{"formula": "AsGa₂Sb", "sg": "Cm", "case": "Pb replacing Ga (PbGa) (site 4 of 8), sublattice concentration 1/24", "xc": "BEEF-vdW", "calculated energy gap between occupied and unoccupied states [eV]": 0.000}
{"formula": "Al₃In₃P₄Sb₂", "sg": "P1", "case": "neutral missing P atom (VP) (site 2 of 4), 24 atoms per supercell", "xc": "r²SCAN", "calculated energy gap between occupied and unoccupied states [eV]": 0.000}
{"formula": "CdMg₂S₄Zn", "sg": "P3m1", "case": "neutral missing Zn atom (VZn) (site 2 of 2), 48 atoms per supercell", "xc": "DD-r2SCANH", "calculated energy gap between occupied and unoccupied states [eV]": 0.000, "net spin magnetisation per cell [μ_B]": 2, "highest spin moment of any atom [μ_B]": 0.379}
{"formula": "AlAs₂Ga₃Sb₂", "sg": "Pm", "case": "Pb replacing Ga (PbGa) (site 3 of 3), sublattice concentration 1/12", "xc": "GGA-PBEsol", "calculated energy gap between occupied and unoccupied states [eV]": 0.000}
{"formula": "In5GaN6", "sg": "Cm", "case": "O substituting for N (site 6 of 6), 16.7% O", "xc": "r2SCAN+D4", "calculated energy gap between occupied and unoccupied states [eV]": 0.000}
{"formula": "BiFSe₂Sr", "case": "Ge replacing Bi (GeBi) in a sheet, sublattice concentration 1/4", "xc": "r2SCAN+rVV10", "calculated energy gap between occupied and unoccupied states [eV]": 0.000}
{"formula": "Ge₇SSe₂Te₄", "sg": "Cm", "case": "neutral Ge on the Te site (GeTe) (site 4 of 4), 42 atoms per supercell", "xc": "HSE06", "remark": "doubtful: the k-points may have missed a band edge, or a crossing of bands", "calculated energy gap between occupied and unoccupied states [eV]": 0.199}
{"formula": "Mg2CoWO6", "sg": "R3", "case": "Ni substituting for Mg (site 1 of 2), 1 in 8", "xc": "GGA-PBEsol", "calculated energy gap between occupied and unoccupied states [eV]": 0.188}
{"formula": "MgCoCrS4", "sg": "Imma", "case": "Nb substituting for Cr, 1 in 4", "xc": "GGA-PBEsol", "remark": "doubtful: the moment doesn't fit the electron count, so bands are partly filled on this k-mesh", "calculated energy gap between occupied and unoccupied states [eV]": 0.000}
{"formula": "PtS₄Sn", "sg": "P3̄m1", "case": "neutral native Sn interstitial (Snᵢ), 36 atoms per supercell", "xc": "r2SCANh", "remark": "doubtful: the step to a band edge, which was taken from another method's bands, may not hold here", "calculated energy gap between occupied and unoccupied states [eV]": 0.000}
{"formula": "AgBaBi", "sg": "P6₃/mmc", "case": "La replacing Ba (LaBa), sublattice concentration 1/8", "xc": "GGA-PBEsol", "calculated energy gap between occupied and unoccupied states [eV]": 0.000}
{"formula": "Pt₃SSe₇Ti", "sg": "Cm", "case": "neutral missing Pt atom (VPt) (site 1 of 3), 24 atoms per supercell", "xc": "optB88-vdW", "calculated energy gap between occupied and unoccupied states [eV]": 0.000}
{"formula": "Ga₅InP₆", "sg": "P4̄m2", "case": "neutral Ga on the P site (GaP) (site 2 of 3), 24 atoms per supercell", "xc": "r²SCAN", "calculated energy gap between occupied and unoccupied states [eV]": 0.000}
{"formula": "2H-WTe2", "sg": "P63/mmc", "case": "Pt substituting for W, 1 in 8", "xc": "r2SCAN+rVV10", "calculated energy gap between occupied and unoccupied states [eV]": 0.000}
{"formula": "monoclinic ZrO2", "sg": "P21/c", "case": "Ru substituting for Zr, 12.5% Ru", "xc": "r²SCAN", "calculated energy gap between occupied and unoccupied states [eV]": 0.546}
{"formula": "AgCrSe₃Sr", "sg": "P2₁/m", "case": "Pb replacing Ag (PbAg), sublattice concentration 1/4", "xc": "HSE06", "calculated energy gap between occupied and unoccupied states [eV]": 0.695, "net spin magnetisation per cell [μ_B]": 13, "highest spin moment of any atom [μ_B]": 3.667}